Calculated properties

When Tm6TeO12 (R-3) is calculated with r2SCAN, the closest Te–O contact distance is 1.94 Å and the closest Tm–O contact distance is 2.15 Å.
When CrPSe3S (C2/m) is calculated with r2SCAN+rVV10, the closest P–S contact distance is 2.10 Å, the closest P–Se contact distance is 2.18 Å and the closest Cr–S contact distance is 2.48 Å.
We ran r2SCAN on Sc2RuGe (P4/mmm) and found that its closest Sc–Ge contact distance is 2.82 Å and its closest Sc–Ru contact distance is 2.82 Å.
We ran r2SCAN on Cu2HfS3 (C2/m) and found that its closest Cu–S contact distance is 2.22 Å and its closest Hf–S contact distance is 2.44 Å.
When RbZnFe2Br8 (C2/m) is calculated with r2SCAN+U+rVV10, the closest Fe–Br contact distance is 2.36 Å, the closest Zn–Br contact distance is 2.57 Å and the closest Rb–Br contact distance is 3.44 Å.
We ran r2SCAN on CaMg2Zn2Ga2 (R-3m) and found that its closest Zn–Ga contact distance is 2.51 Å, its closest Mg–Ga contact distance is 2.85 Å and its closest Ca–Zn contact distance is 3.27 Å.
We ran r2SCAN on Na2Pd3Pb2 (R-3m) and found that its closest Pd–Pb contact distance is 2.74 Å, its shortest Pd–Pd distance is 2.97 Å and its closest Na–Pd contact distance is 3.05 Å.
We ran r2SCAN on SrNi2In9 (P6/mmm) and found that its closest Ni–In contact distance is 2.52 Å and its closest Sr–In contact distance is 3.80 Å.
We ran r2SCAN on Mn2Ni9Ir (P4/mmm) and found that its closest Mn–Ni contact distance is 2.50 Å, its closest Ni–Ir contact distance is 2.52 Å and its shortest Ni–Ni distance is 2.52 Å.
We ran r2SCAN on HfTa2Ga (Cmcm) and found that its closest Ta–Ga contact distance is 2.75 Å, its shortest Ta–Ta distance is 2.76 Å and its closest Hf–Ga contact distance is 2.79 Å.
When C6H8N2O6 (P-1) is calculated with r2SCAN+rVV10, the closest H–O contact distance is 0.97 Å, the closest C–H contact distance is 1.08 Å, the closest C–O contact distance is 1.22 Å and the closest C–N contact distance is 1.33 Å.
We ran r2SCAN on Pt3Ga2S2 (R-3m) and found that its closest Pt–S contact distance is 2.32 Å, its closest Ga–S contact distance is 2.62 Å and its closest Pt–Ga contact distance is 2.69 Å.